First-principles data

1. Y4CNSe2 (P2/m), boron replacing nitrogen (BN), 1 in 4: DFT (LDA) (remark: doubtful: it includes the strain energy of another functional's geometry) substitutional energy 4.0 eV
2. Hf5ZrTi2N4 (P1), B substituting for N (next to 3 Hf, 2 Ti and 1 Zr), 1 in 12: WC (remark: doubtful: it includes the strain energy of another functional's geometry) substitutional energy 3.3 eV
3. Ta2O5 (Cmmm), vanadium replacing tantalum, 1 in 8: vdW-DF-cx (remark: doubtful: it includes the strain energy of another functional's geometry) substitutional energy 2.6 eV
4. chalcopyrite CuAlSe2 (I-42d), As substituting for Cu, 1 in 10: SCAN+rVV10 (remark: doubtful: it includes the strain energy of another functional's geometry) substitutional energy 2.5 eV
5. CsCl-type CoSi (Pm-3m), Nb substituting for Co, 1 in 16: r²SCAN+rVV10 (remark: doubtful) substitutional energy 1.2 eV
6. GaTi2C MAX phase (P6_3/mmc), bismuth replacing titanium (BiTi), 1 in 16: DFT-r2SCAN substitutional energy 5.5 eV
7. Ti4Ni2O (Fd-3m), Sn substituting for Ti (16-fold site), 1 in 16: DFT-r2SCAN (remark: doubtful) substitutional energy 1.5 eV
8. Cr23C6 (Fm-3m), lead replacing chromium (PbCr) (4-fold site), 1 in 23: DFT-PBEsol substitutional energy 2.2 eV
9. HgGa4As4Se (R3m), Br substituting for Se, 1 in 4: DFT-PBEsol (remark: doubtful) substitutional energy 0.1 eV
10. CuYBC (P4/nmm), nickel replacing copper (NiCu), 1 in 8: DFT (LDA) (remark: doubtful: it includes the strain energy of another functional's geometry) substitutional energy -0.5 eV
11. GeS2 (Fdd2), tin replacing germanium (SnGe) (site 1 of 2), 1 in 12: DFT-HSE06 substitutional energy 0.0 eV
12. AlCdCuTe3 (Cm), lead replacing copper (PbCu), 1 in 6: GAM (remark: doubtful: it includes the strain energy of another functional's geometry) substitutional energy 0.9 eV
13. Hf5In3 (P63/mcm), Ta substituting for Hf (8-fold site), 1 in 20: BLYP (remark: doubtful: it includes the strain energy of another functional's geometry) substitutional energy 0.4 eV
14. WTa3Ca3N8 (R-3m), chlorine replacing nitrogen (ClN) (6-fold site), 1 in 16: BEEF-vdW (remark: doubtful: it includes the strain energy of another functional's geometry) substitutional energy 3.3 eV
15. rock-salt MgSe (Fm-3m), Re substituting for Mg, 1 in 16: DFT-r2SCAN substitutional energy 5.8 eV
16. YSr2AsO6 (R-3), germanium replacing arsenic (GeAs), 1 in 4: DFT-r2SCAN substitutional energy 1.0 eV
17. Ta5Ti3C8 (C222), Mg substituting for Ti (site 2 of 2), 1 in 6: SCAN+rVV10 (remark: doubtful: it includes the strain energy of another functional's geometry) substitutional energy 2.8 eV
18. SnGe3 (I-42d), gallium replacing tin (GaSn), 1 in 8: DFT-r2SCAN substitutional energy 0.0 eV
19. MnZnY2O6 (C2/m), antimony replacing manganese (SbMn), 1 in 4: r²SCAN-L (remark: doubtful: it includes the strain energy of another functional's geometry) substitutional energy 2.8 eV
20. TiZrHf2S8 (P1), arsenic replacing sulfur (AsS) (site 8 of 8), 1 in 16: HSE06+D3(BJ) (remark: doubtful: it includes the strain energy of another functional's geometry) substitutional energy 3.2 eV
21. rhombohedral KNbO3 (R3m), Cd substituting for Nb, 1 in 7: DFT-PBEsol (remark: doubtful: the cell isn't fully relaxed) substitutional energy 11.1 eV
22. Zn2Ta3N (P4_132), niobium replacing tantalum (NbTa), 1 in 12: r²SCAN+SOC substitutional energy -0.1 eV
23. ε-Mn4N, silver replacing manganese (AgMn) (12-fold site), 1 in 32: DFT-HSE06 substitutional energy -1.0 eV
24. ZnCu6Au5 (Immm), mercury replacing gold (HgAu) (site 2 of 3), 1 in 15: DFT-HSE06 (remark: doubtful: it includes the strain energy of another functional's geometry) substitutional energy 0.3 eV
25. γ-Nb5Si3, antimony replacing silicon (SbSi), 1 in 12: SevenNet-l3i5 (machine-learned potential) substitutional energy 1.2 eV
26. Y3BiO7 (Cmcm), S substituting for O (site 3 of 4), 1 in 28: DFT-PBEsol substitutional energy 3.7 eV
27. HgCd3Mg2S6 (Cm), antimony replacing sulfur (SbS) (next to 3 Cd and 1 Mg), 1 in 18: DFT-PBEsol substitutional energy 3.0 eV
28. SnGe2Si3N8 (R-3m), As substituting for N (next to 1 Ge and 3 Si), 1 in 16: MACE-MPA-0 (machine-learned potential) substitutional energy 4.2 eV
29. Hf2Co6B (P4/mmm), Zr substituting for Hf, 1 in 8: MACE-MPA-0 (machine-learned potential) substitutional energy 0.3 eV
30. CdMg3Te4 (P-4m2), iodine replacing tellurium (ITe) (next to 2 Cd and 2 Mg), 1 in 16: SCAN+rVV10 (remark: doubtful: it includes the strain energy of another functional's geometry) substitutional energy 1.2 eV
31. Co5V4Sb5 (I-4), hafnium replacing vanadium (Hf_{V}), 1 in 8: DFT-r2SCAN substitutional energy -0.3 eV
32. CaMo6S8 (R-3), Se substituting for S (next to 1 Ca and 3 Mo), 1 in 16: DFT-PBEsol substitutional energy 0.7 eV